Computed values

crystal & space group & functional & result \\
\hline
spinel MgIn2O4 & Fd-3m & r2SCAN & mean Bader charge (Mg) 1.76 e; mean Bader charge (In) 1.92 e; mean Bader charge (O) -1.40 e \\
SrCaCuSe3 & Cmcm, orthorhombic & r2SCAN+rVV10 & resistivity times mean free path along worst axis 77.5 ×10⁻¹⁶ Ω m² \\
C8H20Br4N2Pb & P21/c & r2SCAN+rVV10 & energy above hull 46 meV/atom; cohesive energy 3.99 eV/atom; density 2.81 g/cm³; formation energy with spin-orbit coupling -0.352 eV/atom \\
Y2Sc3Si4 & Pnma, orthorhombic & r2SCAN & volume 20.4 Å³/atom \\
Ni3Pt2Si2 & C2/m, monoclinic & r2SCAN & formation energy -0.52 eV/atom \\
C12H28N6NiS2 & P-1, triclinic & r2SCAN+rVV10 & other spins edge below the valence band top 0.44 eV; other spins edge above the conduction band bottom 1.84 eV \\
Sn4As3P & P4/mmm, tetragonal & r2SCAN & bulk modulus 74 GPa \\
Ba2TiOF6 & Cc, monoclinic & r2SCAN & mean Bader charge (Ba) 1.74 e; mean Bader charge (Ti) 2.43 e; mean Bader charge (O) -1.13 e; mean Bader charge (F) -0.79 e \\
Ca2Cu3Ga6 & P-62m & r2SCAN & states at the Fermi level 0.31 per eV per atom \\
Cs2Al2O3F2 & C2/m, monoclinic & r2SCAN & electrons per atom (filled shells, F 2p) 5.7; band centre from the valence band top (filled shells, F 2p) -3.69 eV \\
CaZr4Zn5 & P4/mmm, tetragonal & r2SCAN & elastic constant (C11) 126 GPa; elastic constant (C12) 74.1 GPa; elastic constant (C13) 70.6 GPa; elastic constant (C33) 134 GPa; elastic constant (C44) 59.9 GPa; elastic constant (C66) 72.8 GPa \\
Ca3PbTi4O12 & Pm, monoclinic & r2SCAN + SOC & r2SCAN gap with the coupling 2.15 eV \\